Calculated properties

Calculations on Ti₄Ru₃In (space group P4/mmm) with LDA (remark: doubtful: it includes the strain energy of another functional's geometry) yield a formation energy of -0.5 eV/atom.
With HSE06, we obtain for BaZrN2 (space group R-3m) (remark: doubtful: it includes the strain energy of another functional's geometry) a formation energy of -1.2 eV/atom.
With HSE06, we obtain for AlZr₂Ti (space group P4/mmm) (remark: doubtful: it includes the strain energy of another functional's geometry) a formation energy of -0.2 eV/atom.
Calculations on CsLaO₂ (space group R3m) with LDA yield a formation energy of -2.9 eV/atom.
Calculations on Sn₃S₅Te (space group P31m) with r2SCAN+D3(BJ) yield a formation energy of -0.5 eV/atom.
Calculations on Nb₂Mo₃N₅ (space group P6̄m2) with PBEsol yield a formation energy of -0.8 eV/atom.
With RPA@r2SCAN, we obtain for Ru₂SiP (space group P4/mmm) a formation energy of -0.4 eV/atom.
With r²SCAN, we obtain for CaLa₂YRu (space group P4/mmm) a formation energy of -0.2 eV/atom.